DFT results

| Crystal | Case | Theory | Remark | log10(s_r) at 300 °C, with s_r the reactive sticking coefficient without blocking by the layer |
|---|---|---|---|---|
| the reaction CH3CH(CH3)OH* → CH3CH(CH2)OH* + H* on Ru(0001) precovered with 1.3 dmbd per nm² | 1.59 nm² cell, dmbd: 2,3-dimethylbutadiene | harmonic transition-state theory on r2SCAN+rVV10//rev-vdW-DF2 | the same calculation in rev-vdW-DF2 missed its lab check on clean surfaces' barriers; any barrier to entering the layer is left out; may be too fast, as any rise to the separated fragments isn't counted | -1.5 |
| the reaction CH3CH2I* → CH3CHI* + H* on Mo(110) precovered with 10.7 O per nm² | 1.12 nm² cell | harmonic transition-state theory on optB88-vdW//rev-vdW-DF2 | the same calculation in rev-vdW-DF2 missed its lab check on clean surfaces' barriers; the layer has a lower arrangement that the search missed; the layer rearranges into a higher form than its reference, and a lower one may exist; any barrier to entering the layer is left out; further bonds break past the saddle | -3.5 |